DFT results

| crystal | symmetry | system | functional | remark | result |
|---|---|---|---|---|---|
| tetragonal (P42/nmc) ZrO2 with uncompensated vacancies on 3.12% of the O sites | - | clamped to the polar phase's (001) plane at 0% biaxial strain, in its own lowest orientation, Zr32O62 cell | r²SCAN+rVV10 | not checked against measurements | average high-frequency dielectric constant ε∞ 5.53 |
| bare TiN(100) | - | reaction BuNH2 → C4H10N* + H* (by N-H scission, with the H going to the surface's N; BuNH2 = butylamine), 1.16 nm² cell | r²SCAN+rVV10 | not checked against measurements | reaction energy from the separated reactants to the adsorbed products -0.37 eV |
| HfO2 (monoclinic, (010) orientation) between TiN(001) electrode layers | - | added O atom (bonded to 5 Ti at 2.12 to 2.22 Å; in the electrode's outer plane) at O on N's site (in the electrode's outer plane) in a stack | PBEsol ΔSCF on r²SCAN geometries | atoms' shifts narrowly missed their lab check; one small model of the interface; the stack has a lower, rebuilt form; the shift's zero is unsure by a few tenths of an eV | O 1s core-level shift relative to the mean binding energy 3 to 5.5 Å from the metal in defect-free monoclinic HfO2(010) -0.39 eV; O 1s ΔBE, initial-state part (ref. mean line 3–5.5 Å from the metal in defect-free m-HfO2(010)) 0.44 eV; O 1s core-level shift due to final-state effects, taking as reference the mean line 3 to 5.5 Å from the metal in the defect-free monoclinic HfO2(010) film -0.83 eV |
| lanthanum-doped Al0.67Sc0.33N, rocksalt phase, doping level 4.17% of cation sites | - | fully relaxed Al30Sc16La2N48 supercell, one special quasi-random structure | HSE06 on r²SCAN+rVV10 geometries | not checked against measurements | valence band edge relative to the wurtzite VBM, with levels aligned at the anions 1.00 eV; E_CBM − E_CBM(wurtzite), aligned at the anions -0.90 eV |
| bare Mo(110) surface | - | reaction MoOF4 → MoOF4* (between the inhibitors) at a full inhibitor layer of butanethiol (bound by BuSH → C4H9S* + ½ H2; 5.9 per nm²), less one molecule per cell,, lateral cell area 1.54 nm², under 10 Pa of gas | transition-state theory on rev-vdW-DF2//r²SCAN+rVV10 | not checked against measurements; from a constrained structure, not a true saddle; other bonds change too; the adsorbed precursor is ionized, so this holds only at about one per cell; the inhibitors move aside, over an unknown barrier; the top may be a constrained point on the way into the layer; with estimated vibrations | log10 of the net turnover frequency in s⁻¹ at 250 °C, neglecting competing reactions 4.2; log10 of the net turnover frequency in s⁻¹ at 400 °C, neglecting competing reactions 4.2; log10 of the net turnover frequency in s⁻¹ at 550 °C, neglecting competing reactions 3.3 |
| vacancy-compensated Ca-doped Pca2₁ ZrO2, Ca on 3.12% of cation sites and vacancies on 1.56% of O sites | - | epitaxially strained to the (111) plane of the polar phase at -2% biaxial strain, in its own lowest-energy orientation, single Zr31CaO63 SQS | DFT (PBEsol) | not checked against measurements | energy relative to the polar orthorhombic Pca2_1 film 0.0 meV per formula unit |
| gaseous MgCl(NHMe)⁺ | - | doublet, cation of: chloro(methylamido)magnesium | ωB97X-D3(BJ) | - | Hirshfeld partial charge on magnesium 0.89 e; Hirshfeld partial charge on chlorine -0.28 e; Hirshfeld charge on the methylamido ligand 0.40 e; Mg Hirshfeld spin population 0.04; Cl Hirshfeld spin population 0.00; Hirshfeld spin population on the methylamido ligand 0.96 |
| [MnF4(H2O)2]⁻(aq) | - | octahedral geometry, quintet state | B3LYP-D4/C-PCM with 12 explicit outer waters | - | average first-shell Mn–F distance 1.870 Å; average Mn–O distance to the coordinated water molecules 2.263 Å; nHB donated to outer-shell waters 4; number of H-bonds accepted from outer-shell waters 7 |
| amorphous In-Ga-Zn oxide (In:Ga:Zn = 1:3:2) | - | Zn atom (neighbours O at 1.90, 1.94, 2.00 and 2.03 Å; nearest metal Ga at 2.87 Å; 4.66 Å from the defect) at an O vacancy (charge +1; the missing O was bonded to 3 Ga; nearest metals Ga at 1.7 Å, Ga at 1.8 Å, Ga at 1.9 Å, Zn at 3.5 Å and Zn at 3.5 Å) | HSE06 on r²SCAN geometries | not checked against measurements; a learned potential made the glass; the isotropic part lacks core polarization; this form is never the stable one in HSE06 | isotropic ⁶⁷Zn hyperfine coupling constant 16.6 MHz; principal ⁶⁷Zn hyperfine coupling constant of smallest magnitude 15.7 MHz; ⁶⁷Zn hyperfine principal value (intermediate in magnitude) 16.1 MHz; ⁶⁷Zn hyperfine principal value (largest in magnitude) 18.0 MHz |
| gas-phase dissociative ionization e⁻ + Pt(cod) → Pt + cod⁺ + 2 e⁻ | - | cod: 1,5-cyclooctadiene | PBE0-D3(BJ)//ωB97X-D3(BJ) | not checked against measurements; a ground state's spin is unsure | thermochemical threshold Eth(0 K) 10.86 eV |
| α-quartz SiO2 | P3221 | interstitial F next to interstitial F, charge -1, spin 1/2, about C1 symmetry, nucleus: Si with 4 O at 1.60 to 1.63 Å, 3.44 Å from the atom with the most spin | r²SCAN on HSE06 geometries | this charge is never the stable one; HSE06, which gave the structure, may spread the hole too far; the isotropic part lacks core polarization | Si-29 contact hyperfine constant 16.3 MHz; silicon-29 dipolar hyperfine coupling constant (A∥ − A_iso)/2 -0.70 MHz |
| gas-phase addition of Si2H6 to rhodium mono(acetylacetonate) producing Rh(SiH3)2(acac) | - | acac: acetylacetonate | ωB97X-D3(BJ) | a species has a lower, rearranged form; the bond is only partly broken in the product | q(Rh) (Hirshfeld, product) 0.19 e |
| [Ta(C5H7O2)(OH)4](aq) | - | octahedral, singlet, ligand bound by 2 carbonyl O; ligand, in any protonation state: acetylacetonate | ωB97M-V/SMD//B3LYP-D4 with no outer waters | - | orbital energy of the HOMO -9.179 eV; orbital energy of the possibly diffuse LUMO 0.212 eV; implicit-solvent free energy of solvation -89.5 kJ/mol; net dipole moment 9.71 D |
| amorphous indium gallium zinc oxide with an atomic ratio of In:Ga:Zn = 5:1:6 | - | O atom (bonded to 3 In and 1 Ga; 3.36 Å from the defect) at interstitial H (charge +1; as a hydroxyl; nearest metals Zn at 2.4 Å, Zn at 2.4 Å, In at 2.5 Å, Zn at 2.8 Å and In at 2.9 Å) | LAK on r²SCAN geometries | such values missed their lab check; a learned potential made the glass | C_Q(¹⁷O) 2.16 MHz |
| H_O (one H on an O site) in amorphous In-Ga-Zn oxide with In:Ga:Zn = 2:1:3 | - | averaged over sites | HISS | a learned potential made the glass; not checked against measurements; in r2SCAN it would probably ionise first at some sites | ΔE‡ of the lowest-barrier H hop among metals, defect charge +1 1.89 eV; lowest saddle-point energy relative to the metal-bound H state for a single hop to a hydroxyl, q = +1 1.52 eV |
| O absorbed interstitially just under the Si-terminated (111) surface of TiSi2 (C54) | - | axes a < b < c, the most weakly bound atom of an adsorbed layer of 10.3 O atoms/nm² (7 per cell), with the others left on the surface, most stable site up to 2.15 Å deep | r²SCAN+rVV10 on rescaled rev-vdW-DF2 geometries | the same calculation in rev-vdW-DF2 missed its lab check on pure metals; the clean surface is partly reconstructed; metastable, as a structure with another adatom moved lies lower; reference state: metastable, as a structure with one of the layer's atoms under the surface lies lower | energy relative to the O adatom 0.66 eV |
| a-InGaZnO4 (6.9 OH/nm²) | - | surface O atom (bonded to Ga and In, and to In of the adsorbate; 0.5 Å below the adsorbate-free surface's top heavy atom) beside the adsorbed product of the step O-H* + In(acac)3 → O-In(acac)2* + Hacac, 0.86 nm⁻² coverage | r²SCAN on r²SCAN+rVV10 geometries | one small patch, and a learned potential made the glass; the surface is metastable, as it has a lower form; the product may have lower forms | ground-state partial charge on O from Bader analysis -1.25 e; Q_Bader of O (final state, incl. core-hole charge) -0.77 e |
| palladium adatom on a (11-21)-oriented, Pd/Si-terminated surface of Fe2P-structure Pd2Si | - | as-cleaved surface cell kept, top atoms shifted to the lowest minimum found | RPBE | the same calculation in r2SCAN missed its lab check on pure metals' adatoms; the crystal distorts easily, so it may depend on the cell; the path runs obliquely to this direction | migration barrier parallel to [11-2] 0.66 eV; E_f + Em, diffusion ∥ [11-2], stoichiometric, 300 °C 1.30 eV; migration barrier along [11-2] relative to the lowest metastable state on the path 0.44 eV; migration barrier across [11-2] 0.66 eV; total activation energy of diffusion (E_form + E_mig), direction perpendicular to [11-2], stoichiometric crystal at 300 °C 1.30 eV; hopping barrier across [11-2] measured from the deepest metastable state on the hop path 0.44 eV |
| a free-standing (101) film of 4 cation layers cut from tetragonal (P42/nmc) Hf0.5Zr0.5O2 | - | indexed on a 3.6 × 3.6 × 5.2 Å cell, Hf and Zr in alternate planes, bare | HSE06 on r²SCAN+rVV10 geometries | this method missed its lab check; the k-mesh can miss a band edge | bulk-referenced IP of the surface with the higher vacuum energy 8.31 eV; IP (bulk VBM, lower-vacuum-level side) 8.30 eV |
| sinoite (Si2ON2) | - | erbium-on-silicon substitution, best-case growth conditions for incorporation, μ_Er = -4.05 eV and μ_Si = -1.6 eV with the elemental standard states as zero | r²SCAN with HSE06 band edges | not converged with the cell's size; the guest's 4f shell is frozen; not checked against measurements | formation energy E_f of the defect with charge +2 for a Fermi level at the top of the valence band 5.42 eV; formation energy E_f of the defect with charge -1 for a Fermi level at the top of the valence band 6.95 eV; formation energy (EF = Eg/2) 3.64 eV |
| amorphous indium gallium zinc oxide with an atomic ratio of In:Ga:Zn = 2:1:1 | - | O atom (bonded to 4 In; 2.41 Å from the defect) at an O vacancy (charge +2; the missing O was bonded to 3 In and 1 Zn; nearest metals In at 2.2 Å, In at 2.2 Å, In at 2.4 Å, Zn at 2.9 Å and In at 3.6 Å) | DFT (r2SCAN) | not checked against measurements; a learned potential made the glass; includes a lasting rearrangement of the glass; without the cell's charged background, about 0.2 eV higher per unit of positive charge; with the core hole its sign may differ | initial-state contribution to the O 1s binding energy shift from the average over O atoms in the defect-free film 0.67 eV; initial-state O 1s core-level shift (CLS) from the same atom's binding energy in the pristine structure 0.80 eV |
| amorphous-phase In2O3 | - | O atom (bonded to 4 In; 3.02 Å from the defect) at an O vacancy holding one H (charge +1; as H on metal; the missing O was bonded to 3 In; nearest metals In at 2.1 Å, In at 2.3 Å, In at 3.1 Å, In at 3.7 Å and In at 3.9 Å) | DFT (r2SCAN) | not checked against measurements; a learned potential made the glass; includes a lasting rearrangement of the glass; without the cell's charged background, about 0.2 eV higher per unit of positive charge; with the core hole its sign may differ | initial-state contribution to the O 1s binding energy shift from the average over O atoms in the defect-free film 0.32 eV; initial-state O 1s core-level shift (CLS) from the same atom's binding energy in the pristine structure 0.27 eV |
| interface of fcc Cu(111) with overlying CsCl-type RuAl(110) | - | lowest layer listed first, 18 and 8 surface cells matched, strain within 1.3%, close-packed rows parallel | DFT (r2SCAN) | an idealized interface | d_int between the lower Cu and the upper RuAl 2.22 Å; minimum Cu-Al interatomic distance, lower Cu to upper RuAl 2.45 Å; minimum Cu-Ru interatomic distance, lower Cu to upper RuAl 2.45 Å |
| α-AlF3(01-12), five-coordinated site | - | reaction AlCl2* + F* + HCl(g) → AlCl3* + HF(g) at a top Al atom (originally bonded to 5 F), cell area 1.92 nm² | rev-vdW-DF2//r²SCAN+rVV10 | not checked against measurements; a state may be metastable | energy change on ligand uptake 1.40 eV |
| otherwise H-terminated Si(001)-(2×1) | - | reaction SiH4(g) → SiH3* + H* (dissociative adsorption) at the two atoms of one dimer (bare Si and bare Si), surface supercell of 2.36 nm² | rev-vdW-DF2//r²SCAN+rVV10 | not checked against measurements | energy of adsorption before reaction, with negative values for bound states -0.29 eV; reaction energy from separated reactants to product -2.15 eV |
| NH2/NH-terminated amorphous Si3N4 (4.3 NH2/nm², 4.3 NH/nm²) | - | reaction [C5H7O2]* + Hf(MeCp)2Me2 → Me* + [C5H7O2]Hf(MeCp)2Me (Hf(MeCp)2Me2 = dimethylbis(methylcyclopentadienyl)hafnium) at a full inhibitor layer of acetylacetone (enol) (bound by Hacac + NH2* → C5H7O2* + NH3; 3.4 per nm²), less one molecule per cell,, lateral cell area 1.16 nm², under 10 Pa of gas | transition-state theory on r²SCAN+rVV10 | not checked against measurements; from a constrained structure, not a true saddle; its edge-sharing tetrahedra may be unusually reactive; one patch of a glass that a learned potential made; the slab has a lower form; with estimated vibrations | log10 A (s⁻¹), reaction from the adsorbed state, 250 °C 11.3; log10 of the forward rate constant from the adsorbed state (s⁻¹) at 250 °C -28.7 |
| the gas-phase dissociative ionization e⁻ + RhCp(CO)(NMe3) → RhCp(NMe3)⁺ + CO + 2 e⁻ | - | - | r²SCAN-D4//ωB97X-D3(BJ) | not checked against measurements | thermochemical threshold Eth(0 K) 7.99 eV |
| one F atom on free-standing monolayer h-BN with a four-atom hole (one N and its three neighbours) whose 6 rim atoms are replaced by O | - | at the top of the permeation barrier | r²SCAN+rVV10 | within the noise | harmonic wavenumber of the guest with the sheet held still (3rd highest mode, negative if imaginary) -55 cm-1 |
| an isolated pair of neutral Na and In atoms | - | lowest electronic state found, positive if the In end is positive | scalar-relativistic r²SCAN | - | μ(R = 1.8 Å) -4.35 D; μ(R = 2 Å) -2.28 D; μ(R = 2.2 Å) -2.97 D; μ(R = 2.4 Å) -3.52 D; μ(R = 2.6 Å) -3.93 D |
| the gas-phase reaction SiH(CH3)3 → Si(CH3)2 + CH4 | - | - | transition-state theory on ωB97M-V//PBE0-D3(BJ) with Lindemann falloff | this method missed its lab check on main-group rates | common logarithm of the gas-phase rate coefficient in s⁻¹ at 300 °C, N2 pressure 100 Pa -15.3 |
| O solute at the coincidence interface between Ru(0001) and Ti(0001) | - | area per solute 1.01 nm², surface cell ratio 16:13, relative rotation 13.9°, residual Ti strain 2.2% / 2.2% | DFT (PBEsol) | the same calculation in r2SCAN missed its lab check; an idealized interface, with no sites tried inside the Ti; a lower structure may exist; the conductor would break within itself first | solute-induced change in the work of separation per solute atom in the Rice-Wang model, solute on the Ru side after fracture (negative = embrittling) 1.51 eV |
| CH2C* → CHC* + H* on Ru/Si-terminated RuSi(110) with the CsCl structure | - | - | rev-vdW-DF2 | this method missed its lab check | reaction barrier measured from the adsorbed reactant 1.44 eV |